First-principles data

## a-SiO2 with a surface OH coverage of 4.1 per nm², MoCl5 adsorbed on a full inhibitor layer of ethanol (bound by EtOH + OH* → C2H5O* + H2O; 3.4 per nm²), less one molecule per cell,, slab cell with a surface area of 1.45 nm²
transition-state theory on HSE06-D3(BJ)//r²SCAN+rVV10 results
remark: not checked against measurements; one patch of a glass that a learned potential made; the slab has a lower form; with estimated vibrations
activation energy for molecular desorption from the Arrhenius equation at 400 °C: 1.06 eV
log10 k_des (k_des in s⁻¹) for desorption of the intact molecule at 250 °C: 7.4
log10 k_des (k_des in s⁻¹) for desorption of the intact molecule at 400 °C: 9.7
log10 k_des (k_des in s⁻¹) for desorption of the intact molecule at 550 °C: 11.1

## CH2CH(ads) → CH2C(ads) + H(ads) on TiSi(210) (Si termination, b < c < a setting)
harmonic transition-state theory on rev-vdW-DF2 results
remark: this method missed its lab check on barriers
log10(k_f/s⁻¹) at 200 °C: 5.4
log10(k_f/s⁻¹) at 300 °C: 6.8
log10(k_f/s⁻¹) at 400 °C: 7.8
lg(k_rev/s⁻¹) at 300 °C, site-normalised, unit coverages: 8.6

## single interstitial Cu atom in a-La2Hf2O7, ensemble mean over amorphous models, lowest-energy site in each
HSE06 on r²SCAN geometries results
remark: not checked against measurements; a learned potential made the glass
transition level ε(2+/+) measured from the VBM: 1.90 eV
transition level ε(+/-) measured from the VBM: 3.80 eV

## SiHCl3 adsorbed on bare RuAl(110), coverage 1.00 per nm², intact
r²SCAN+rVV10 results
remark: this method missed its lab check; at best metastable, as a reacted form is lower in r2SCAN+rVV10
adsorption energy, negative when adsorption is favourable: -0.90 eV

## gaseous Si(iBu)F3, name: trifluoro(isobutyl)silane
B2GP-PLYP-D3(BJ)//ωB97X-D3(BJ) results
remark: not checked against measurements; the ion is at best metastable
anion VDE: 1.65 eV

## silicon ad-atom on a free-standing single sheet of hexagonal BN
r²SCAN+rVV10 results
remark: not checked against measurements
formation energy when neutral (from diamond-structure Si): 4.06 eV

## CH3C adsorbed on Si-terminated IrSi(011) (axes b < a < c)
r²SCAN+rVV10//rev-vdW-DF2 results
remark: the same calculation in rev-vdW-DF2 missed its lab check
formation energy referenced to gas-phase CH4 and H2: 2.36 eV

## single interstitial Sn atom in a-Ti42C17N41, largest interstitial voids as initial sites, relaxed, arithmetic mean over sites
RPBE on r²SCAN geometries results
remark: not checked against measurements; a learned potential made the glass; the glass settled further at some sites
solution energy relative to bulk Sn: 1.50 eV